DFT results

formula  space group  functional  result
Fe2MgLaO6  P1, triclinic  r²SCAN+U  conduction-band density-of-states effective mass 1.6 m_0; effective DOS N_c (T = 300 K) 5.1e+19 cm^-3; CB1–CB2 separation within the CBM spin channel 0.10 eV; opposite-spin CB edge relative to the overall CB minimum 0.87 eV; effective mass of holes 0.75 m_0; valence band DOS mass 1.3 m_0
Al2TeSeCl2  Cm  r²SCAN+rVV10  electric field gradient V_zz at Te -4.20 ×10²¹ V/m²; Te quadrupolar asymmetry parameter η_Q 0.87; electric field gradient V_zz at Se -8.18 ×10²¹ V/m²; Se quadrupolar asymmetry parameter η_Q 1